Within rev-vdW-DF2, solid Pb(C12H28NP2Te2)2 (C12H28NP2Te2 has SMILES CC(C)P(=[Te])(N=P([Te-])(C(C)C)C(C)C)C(C)C) (molecular crystal, space group C2/c, 4 formula units per primitive cell) is found to have an average Pb-Te bond distance of 3.114 Å, a shortest intermolecular d(H···H) of 2.13 Å, a shortest C···H contact between neighbouring molecules of 2.70 Å, a shortest Te···H contact between neighbouring molecules of 3.03 Å and a shortest Pb···Te contact between neighbouring molecules of 3.51 Å.